## MgReS₄ in #10, cell parameters taken from MnReS₄
PBEsol results
electronic density of states near the Fermi level (within about 0.2 eV): 0.317 states/eV per atom

## CuCdO₂ in #156, cell parameters taken from CuZnO₂
rSCAN results
electronic density of states near the Fermi level (within about 0.2 eV): 0.739 states/eV per atom
Fermi-surface average of vF: 1.839 10⁵ m/s

## MoReSe4 in P-6m2
SCAN results
electronic density of states near the Fermi level (within about 0.2 eV): 0.582 states/eV per atom
highest spin magnetic moment among all atomic sites: 0.001 Bohr magnetons

## PbBi₅ in #189, pressurized to 6 GPa
r²SCAN results
remark: doubtful
electronic density of states near the Fermi level (within about 0.2 eV): 0.498 states/eV per atom

## Sc₅Nb in #25
PBEsol results
electronic density of states near the Fermi level (within about 0.2 eV): 1.431 states/eV per atom

## Pt₂Si in #189, under uniaxial strain of +2.4% in the [0001] direction
PBE results
electronic density of states near the Fermi level (within about 0.2 eV): 0.217 states/eV per atom
E(ε) − E(0): 2.527 meV/atom
axial stress under uniaxial loading (tensile positive): 2.496 GPa

## ZrWSn₂S₄ in #187, (0001) plane strained biaxially by +2.25%
LDA results
electronic density of states near the Fermi level (within about 0.2 eV): 0.368 states/eV per atom

## Hf₂TiVN₄ in #99, pressurized to 4 GPa
PBEsol results
electronic density of states near the Fermi level (within about 0.2 eV): 0.484 states/eV per atom

## BaZrO₂ in #160, under uniaxial strain of -1% in the [0001] direction
PBE results
remark: doubtful
electronic density of states near the Fermi level (within about 0.2 eV): 0.270 states/eV per atom

## RbMnTe₂ in #119
PBEsol results
electronic density of states near the Fermi level (within about 0.2 eV): 0.405 states/eV per atom
Fermi-surface average of vF: 3.936 10⁵ m/s
spin polarization around the Fermi energy: 99.95 %
highest spin magnetic moment among all atomic sites: 3.753 Bohr magnetons

## InLiO in P4/mmm
MS2 results
electronic density of states near the Fermi level (within about 0.2 eV): 0.164 states/eV per atom
Fermi-surface average of vF: 7.614 10⁵ m/s

## BaLaFe₂O₆ in #225
PBE results
electronic density of states near the Fermi level (within about 0.2 eV): 0.326 states/eV per atom
spin polarization around the Fermi energy: -43.36 %
highest spin magnetic moment among all atomic sites: 2.674 Bohr magnetons